Computed values

VCaO2 [R-3m] by r2SCAN+U → volume 11.6 Å^3/atom
Co5WP3 [Amm2] by r2SCAN → magnetization M 0.41 μB per atom
K4Te2CO3 [P-3m1] by r2SCAN → crystallographic density Dx 2.91 g/cm³, E_coh 3.95 eV atom⁻¹
SnHgPo [P4/nmm] by r2SCAN+rVV10 → volume 31.2 Å^3/atom
ULuF8 [P-42m] by r2SCAN+U → crystallographic density Dx 7.47 g/cm³
TaZrSi [Pnma] by PBE → enthalpy of formation -0.74 eV atom⁻¹
ZnYGe [P63/mmc] by r2SCAN → shear modulus 64 GPa, E-modulus 154 GPa
Pb2BaF6 [Pnma] by PBE0 → volume 17.1 Å^3/atom